Calculations on the neutral Te_Sc defect (9-fold site) in Sc5Si2Te (Fmmm, no. 69) (32-atom cell, from the pure elements) with MS1 (remark: doubtful: it includes the strain energy of another functional's geometry) yield a defect formation energy of 0.5 eV.

With DFT-r2SCAN, we obtain for the (1 0 0) face of neptunium (P4/nmm, no. 129) (6.8 Å film) a work function φ of 3.5 eV.

Calculations on the (1 0 0) face of Cs2AgCuBr6 (I4/mmm, no. 139) (7.4 Å film) with DFT-r2SCAN yield an electron affinity (EA) of 5.7 eV.

With DFT-PBEsol, we obtain for the neutral Cu_i defect in Sn2Si5CGe6 (P1, no. 1) (28-atom cell, from the pure elements) (remark: doubtful) a defect formation energy of 0.3 eV.

With DFT-HSE06, we obtain for MnCu3O4 (Fmmm, no. 69) (remark: doubtful) a formation energy from the elements of -0.9 eV atom⁻¹.

With BLYP, we obtain for the (1 1 0) face of CsCl-type TiRu (10.8 Å film) an electronic DOS in a window of about ±0.2 eV centered on the Fermi energy of 0.716 states/eV per atom.

Calculations on the (1 1 0) face of chromium monosilicide (P4/nmm, no. 129) (10.6 Å film) with DFT-PBEsol yield a γ_surf of 2.1 J m⁻².

Calculations on Ca4PbTe5 (I4/mmm, no. 139) with DFT (LDA) (remark: doubtful: it includes the strain energy of another functional's geometry) yield a formation energy from the elements of -1.5 eV atom⁻¹.

With DFT-PBEsol, we obtain for the (1 1 0) face of Ni3AuZn2 (P4/mmm, no. 123) (5.9 Å film) an electronic DOS in a window of about ±0.2 eV centered on the Fermi energy of 0.710 states/eV per atom.

With DFT-HSE06, we obtain for AgCd2GaSe4 (Fmm2, no. 42) a V/N of 27 Å³ per atom.

Calculations on TiV7O16 (P1) with MACE-MPA-0 (machine-learned potential) yield a V/N of 11 Å³ per atom.

With DFT-r2SCAN, we obtain for WMo7N4 (Pmm2, no. 25) an electronic DOS in a window of about ±0.4 eV centered on the Fermi energy of 0.580 states/eV per atom.